According to AM05, antifluorite Rb2S (space group Fm-3m) has a theoretical least direct gap of 2.49 eV.